crystal & space group & method & birefringence at the HSE06 level & refractive index from the HSE06 hybrid functional \\
\hline
Y2CSe & R-3m, no. 166 & HSE06, on the structure from r²SCAN, of the electrons alone, at long wavelengths & 0.278 & 3.369 \\
Ba(ClO2)2 & Imm2, no. 44 & HSE06, on the structure from r²SCAN, of the electrons alone, at long wavelengths & 0.263 & 1.623 \\
Ba2ZnO2I2 & C2/m, no. 12 & HSE06, on the structure from r²SCAN+rVV10, of the electrons alone, at long wavelengths & 0.078 & 1.977 \\
HgZnPO4 & P-1, no. 2 & HSE06, on the structure from r²SCAN, of the electrons alone, at long wavelengths & 0.273 & 1.721 \\